Calculated properties

When Co substituting for Ga in α-gallium(III) nitride (charge -1, spin 3/2, about C3v symmetry, nucleus: Ga with 4 N at 1.91 to 1.97 Å, 3.17 Å from the atom with the most spin, mean of 3 alike) is calculated with HSE, the quadrupole coupling eQVzz/h of ⁶⁹Ga is -13.3 MHz, the field-gradient asymmetry η is 0.34, the net spin on the atom (in its Voronoi cell) is 0.004 electrons, the net s spin on the atom (in its PAW sphere) is 0.001 electrons, the net p spin on the atom (in its PAW sphere) is 0.002 electrons and the net d spin on the atom (in its PAW sphere) is 0.001 electrons.